- Rb2NaTl3Br6 (C2/m, monoclinic): r²SCAN+rVV10 shifted to the HSE06 gap refractive index at long wavelengths 1.90, electronic permittivity 3.60, refractive index at 589 nm 1.96, birefringence at long wavelengths 0.008, birefringence at 589 nm 0.010, Abbe number 21
- Mg6ZnGa2 (C2/m, monoclinic): r2SCAN reflectance (450 nm) 85 %, reflectance (550 nm) 85 %, reflectance (633 nm) 84 %, reflectance (650 nm) 84 %
- Na4LiCuF8 (Cmmm, orthorhombic): r²SCAN shifted to the HSE06 gap refractive index at 589 nm (along a) 1.41, refractive index at 589 nm (along b) 1.41, refractive index at 589 nm (along c) 1.44
- SrCaSb2As2 (Pm, monoclinic): r²SCAN+rVV10 nearest neighbours (As–As) 2.54 Å, nearest neighbours (Sb–Sb) 2.89 Å, nearest neighbours (Ca–As) 3.17 Å, nearest neighbours (Sr–As) 3.25 Å
- AgCoF5 (C2/c, monoclinic): r²SCAN+U electron density of states mass 8.4 m_e, effective density of conduction states at 300 K 6.1e+20 per cm³, distance to the next conduction band of its spin 0.67 eV, hole mass 2.6 m_e, hole density of states mass 4.1 m_e, effective density of valence states at 300 K 2.1e+20 per cm³
- DyCu4In (F-43m, cubic): r2SCAN plasma frequency 1.17 eV, rms Fermi velocity 4.14 ×10⁵ m/s, resistivity times mean free path 180 ×10⁻¹⁶ Ω m²
- MgFeInO4 (Imma, orthorhombic): r²SCAN+U shifted to the HSE06 gap refractive index at 589 nm (along a) 1.98, refractive index at 589 nm (along b) 2.02, refractive index at 589 nm (along c) 2.01
- BaSr3Ca9 (Cc, monoclinic): r2SCAN theoretical band gap 0.00 eV